DFT results

[scalar-relativistic r²SCAN] neutral Sc atom interacting with a neutral Ga atom in vacuum, lowest electronic state found, relative to the separated-atom limit (remark: not checked against measurements): interaction energy ΔE_int at 0.2 Å = 11858.1 eV, interaction energy ΔE_int at 0.25 Å = 7214.0 eV, interaction energy ΔE_int at 0.3 Å = 4659.7 eV, interaction energy ΔE_int at 0.35 Å = 3181.9 eV, interaction energy ΔE_int at 0.4 Å = 2274.6 eV, interaction energy ΔE_int at 0.45 Å = 1643.0 eV